Sr2Pd6Ge in Fm-3m by DFT-r2SCAN → Pd 4d orbital occupancy per atom 9.5, barycentre of the filled part of the Pd 4d band referenced to the Fermi energy -2.89 eV, Ge 4s orbital occupancy per atom 1.4, barycentre of the filled part of the Ge 4s band referenced to the Fermi energy -9.58 eV, Ge 4p orbital occupancy per atom 2.9, barycentre of the filled part of the Ge 4p band referenced to the Fermi energy -3.70 eV
CaLaMg2Ag4 in R-3m by DFT-r2SCAN → elastic shear modulus 7.4 GPa, elastic modulus 21.2 GPa, Poisson ratio (ν) 0.44, crystal density 6.02 g/cm3, hydrostatic bulk modulus 54.4 GPa, universal anisotropy factor A_U 3.1
Ca7Pd2Au2 in Imm2 by DFT-r2SCAN → Pd 4d orbital occupancy per atom 9.7, barycentre of the filled part of the Pd 4d band referenced to the Fermi energy -2.92 eV, Au 5d orbital occupancy per atom 9.9, barycentre of the filled part of the Au 5d band referenced to the Fermi energy -4.91 eV
Ca4Pd3Ag in P4/mmm by DFT-r2SCAN → ħω_p 4.76 eV, r.m.s. Fermi speed 8.55 ×10⁵ m/s, ρ_0λ product 19.6 ×10⁻¹⁶ Ω m², lowest Drude plasma frequency 4.64 eV, largest principal value of ω_p 4.81 eV, best-axis ρλ 19.2 ×10⁻¹⁶ Ω m²